Computed values

Crystal; Space group; Functional; Remark; Result
LaCrO3(001) on an InAs(110) substrate; -; r2SCAN+rVV10; -; "work of separation W_sep 0.891 J/m2; shortest distance across the interface 2.16 Å; interface dipole barrier -0.249 eV"
Sr2Nb5O9(001) on a cubic TaN(100) substrate; -; r2SCAN+rVV10; -; "work of separation W_sep 1.31 J/m2; shortest distance across the interface 2.35 Å; CPD -0.130 eV"
CsF(100) on a TiO2(100) [P42/mnm] substrate; -; r2SCAN+rVV10; -; "work of separation W_sep 0.204 J/m2; shortest distance across the interface 3.35 Å; interface dipole barrier -0.476 eV"
ZrSe3(001)/BaO(100) heterojunction; -; r2SCAN+rVV10 with HSE06 band edges; -; "barrier height for holes going from ZrSe3 to BaO -0.0949 eV; barrier height for electrons going from BaO to ZrSe3 -2.37 eV"
W2C(101)/CaPtO3(010); -; r2SCAN+rVV10 with HSE06 band edges; this method failed a lab check: a barrier's change between two metals on one substrate; "n-type Schottky barrier height 0.588 eV; p-type Schottky barrier height 2.52 eV"
Ti4O5(100)/BPO4(100); -; r2SCAN+rVV10 with HSE06 band edges; this method failed a lab check: a barrier's change between two metals on one substrate; "n-type Schottky barrier height 3.89 eV; p-type Schottky barrier height 5.75 eV"
P6/mmm NbAu2(10-11) on Fm-3m CaO(100); -; r2SCAN+rVV10; -; "shortest distance across the interface 2.00 Å; interface dipole barrier 2.80 eV"
N-ended Ta2N(11−21) (ε-Fe2N type)/Sr(111) interface; -; r2SCAN+rVV10; -; "work of separation W_sep 1.65 J/m2; equilibrium interfacial distance d0 1.72 Å"
tetragonal HfO2(001) on a FeSe2(010) substrate; -; r2SCAN+rVV10; -; "work of separation W_sep 0.948 J/m2; shortest distance across the interface 2.13 Å; interface dipole barrier 0.383 eV"
Zn2SnS4; I-42m; DFT-r2SCAN; -; "G 25 GPa; Young's modulus 62 GPa"
Yb(110) on a CdZnTe2(100) [zincblende (110)] substrate; -; r2SCAN+rVV10; -; "shortest distance across the interface 3.02 Å; interface dipole barrier -0.999 eV"
P63/mmc Ti2GaN(0001) on Pnnm OsAs2(010); -; r2SCAN+rVV10; -; "shortest distance across the interface 2.53 Å; interface dipole barrier 0.219 eV"
Sr2NI(0001)/GaAs(111)B heterojunction; -; r2SCAN+rVV10 with HSE06 band edges; -; "barrier height for holes going from Sr2NI to GaAs -1.11 eV; barrier height for electrons going from GaAs to Sr2NI 0.381 eV"
AlF3(10-14) on a Sc2Te3(001) substrate; -; r2SCAN+rVV10; -; "work of separation W_sep 0.831 J/m2; shortest distance across the interface 2.13 Å; interface dipole barrier 1.25 eV"
Ti5Si3(10-10) on a MgAg(100) substrate; -; r2SCAN+rVV10; -; "work of separation W_sep 2.97 J/m2; shortest distance across the interface 2.49 Å; CPD -0.148 eV"
Pnma Ni2Ge(001) on I-42m Cu2HgGeS4(110); -; r2SCAN+rVV10 with HSE06 band edges; this method failed a lab check: a barrier's change between two metals on one substrate; "n-type Schottky barrier height 0.311 eV; p-type Schottky barrier height 0.772 eV"
TiAl(110) on a GaAs(110) substrate, lattice match 2; -; r2SCAN+rVV10; -; "shortest distance across the interface 2.50 Å; interface dipole barrier -0.452 eV"
phosphorene/HgI2 vdW heterojunction; -; HSE06 with r2SCAN's spin-orbit shift; -; "calculated band gap of HgI2 2.56 eV; calculated band gap of phosphorene 1.55 eV"
Cs2SnCl6(110) on an InP(110) substrate; -; r2SCAN+rVV10; -; "work of separation W_sep 0.359 J/m2; shortest distance across the interface 2.10 Å; interface dipole barrier 0.143 eV"
InSe/BiITe vdW heterojunction; -; r2SCAN+rVV10 with HSE06 band edges; this method failed a lab check: barrier for holes; barrier height for holes going from BiITe to InSe 0.660 eV
Nb contact on CdSe(000-1); -; DFT-r2SCAN; -; interfacial energy per unit area (γ_int) 0.0644 J/m2
TmTl(111) on a Sc5Si3(0001) substrate; -; r2SCAN+rVV10; -; "work of separation W_sep 2.08 J/m2; shortest distance across the interface 2.80 Å; CPD 0.533 eV"
LaGaBi2; P6/mmm; DFT-r2SCAN; -; "work of adhesion to the (001) face of MgO calculated with the r²SCAN meta-GGA 0.23 J/m2; r2SCAN wetting ratio Wa/Wc on MgO(001) substrates 0.15"
Pm-3m TmMg(110) on C2/c Nb2O5(100); -; r2SCAN+rVV10; -; "shortest distance across the interface 1.96 Å; interface dipole barrier -1.42 eV"